Computed values

According to SevenNet-l3i5+D3(BJ) (machine-learned potential), Br replacing S (Br_S) (next to 5 Ag) in monoclinic Ba₂LaAg₅S₆ [C2/m] (1/12 substitution) has a substitutional energy of -0.1 eV.
At the r2SCAN meta-GGA level, Al substituting for Zn in NbPd5Zn [P4/mmm] (1 in 4) shows a substitutional energy of -1.2 eV.
According to MS0, Pb substituting for Al in Zr6AlC4 [P21/m] (1 in 4) (remark: doubtful: it includes the strain energy of another functional's geometry) has a substitutional energy of 0.0 eV.
According to HSE06 hybrid DFT, P substituting for O in Ba2RuInO6 [Fm-3m] (1 in 18) (remark: not the ground state) has a substitutional energy of 6.0 eV.
According to DFT (PBEsol), O replacing N (O_N) in rhombohedral dicalcium nitride [R3̄m] (1/16 substitution) has a substitutional energy of -3.5 eV.
According to HSE06 hybrid DFT, Hf replacing Ti (Hf_Ti) (6-fold site) in cubic Ti₂Ni [Fd3̄m] (1/16 substitution) has a substitutional energy of 0.2 eV.
According to r2SCAN meta-GGA, Ga replacing Al (Ga_Al) (4-fold site) in monoclinic ScNiAl₄ [P2₁/m] (1/16 substitution) has a substitutional energy of 0.1 eV.
At the MACE-MPA-0 (machine-learned potential) level, Se replacing Te (Se_Te) in orthorhombic Rb₂Cu₂TiTe₄ [C222] (1/16 substitution) shows a substitutional energy of -0.5 eV.
At the r2SCAN+SOC level, As replacing S (As_S) in monoclinic Ag₃SbS₂Se₂ [C2] (1/8 substitution) (remark: doubtful: it includes the strain energy of another functional's geometry) shows a substitutional energy of 1.2 eV.
At the DFT (PBEsol) level, P replacing O (P_O) (next to 2 Ca and 3 In) in orthorhombic calcium indate [Cmcm] (1/16 substitution) shows a substitutional energy of 6.1 eV.
At the r2SCAN meta-GGA level, Te replacing Sn (Te_Sn) in antiperovskite Ca₃SnO [Pm3̄m] (1/7 substitution) shows a substitutional energy of 0.3 eV.
According to HSE06 hybrid DFT, Al replacing Ge (Al_Ge) in monoclinic Ti₂GeO₆ [C2/c] (1/4 substitution) (remark: doubtful: it includes the strain energy of another functional's geometry) has a substitutional energy of -0.2 eV.
According to vdW-DF, Ga replacing Ta (Ga_Ta) in 2H-tantalum diselenide (1/8 substitution) (remark: doubtful: it includes the strain energy of another functional's geometry) has a substitutional energy of 2.6 eV.
At the PET-OMat-S (machine-learned potential) level, Cu substituting for Ni in FeNiAl2 [P4/mmm] (1 in 8) shows a substitutional energy of 0.8 eV.
At the DFT (PBEsol) level, Hg replacing Al (Hg_Al) (next to 4 As) in trigonal Ga₂Al₄N₃As₃ [P3m1] (1/12 substitution) shows a substitutional energy of 1.3 eV.
At the DFT-LDA level, Ru replacing Co (Ru_Co) in tetragonal CaCo₂SiP [I4mm] (1/10 substitution) (remark: doubtful: it includes the strain energy of another functional's geometry) shows a substitutional energy of 0.1 eV.
According to SevenNet-0 (machine-learned potential), Y replacing Bi (Y_Bi) in hexagonal Bi₂Si₃O₉ [P6₃/m] (1/4 substitution) has a substitutional energy of -5.6 eV.
At the DFT (PBEsol) level, Ag substituting for Cu in MgCu2GeTe4 [I-42m] (1 in 10) shows a substitutional energy of 0.1 eV.
At the r2SCAN+D4 level, S replacing O (S_O) in rhombohedral BiGaO₃ [R3̄] (1/24 substitution) shows a substitutional energy of 2.3 eV.
At the r2SCAN+SOC level, Ba replacing La (Ba_La) in tetragonal La₂Pt₄Ga₃Al [P4̄m2] (1/8 substitution) (remark: doubtful: it includes the strain energy of another functional's geometry) shows a substitutional energy of 1.3 eV.
At the r2SCAN+rVV10 level, Mn replacing Ta (Mn_Ta) in trigonal TaNb₂MoC₂ [P3m1] (1/4 substitution) shows a substitutional energy of 1.4 eV.
At the r2SCAN meta-GGA level, Ge substituting for Bi (4-fold site) in Ba2Pd4SbBi3 [C222] (1 in 9) shows a substitutional energy of -0.1 eV.
According to r2SCAN meta-GGA, Nb replacing Mo (Nb_Mo) (8-fold site) in tetragonal TaMo₄ [I4/mmm] (1/20 substitution) has a substitutional energy of -0.3 eV.
According to PET-OMat-S (machine-learned potential), Fe replacing Pt (Fe_Pt) in Cr3Si-type V₃Pt (1/8 substitution) has a substitutional energy of 0.9 eV.